First-principles data

Compound, Symmetry, Case, Theory, Remark, Vertical emission energy if radiative (electron capture at charge +1) [eV], Vertical photoionization energy (electron release from charge 0) [eV]
monoclinic HfO2, P2_1/c, "Si–vacancy defect pair (Si_Hf–Va_O), oxygen site having 3 hafnium neighbours, mean distance 2.08 Å, excess of spin-up over spin-down worth 1 μB at charge +1 and 0 μB at charge 0, charge 0 relaxed to a metastable form", DD-r2SCAN, one charge is never the lowest (negative U); such values missed their lab check, 0.34, 2.96